AlMe3 adsorbed on GaN(0001), with OH on three in four of the top Ga atoms and H2O on the rest (molecular adsorption, coverage 0.95 nm⁻²) was studied in RPBE-D3//r2SCAN+rVV10 (remark: not checked against measurements; the slab has an unscreened polarization field; the surface is metastable, as it has a lower form; at best metastable, as a reacted form is lower in r2SCAN+rVV10), where its adsorption energy (against half a free Al2Me6 molecule) equals -0.55 eV.